First-principles data

Task: estimate the r2SCAN result for Ir₂K₆O₉ [Cmcm, No. 63].
Answer: density 4.22 g/cc, signed distance to the hull of all other phases (positive above) 15 meV atom⁻¹ and cohesive energy Ec 3.98 eV per atom

Task: estimate the HSE06 result for Ba₈O₁₅ [C2/m, No. 12].
Answer: E_f -1.97 eV per atom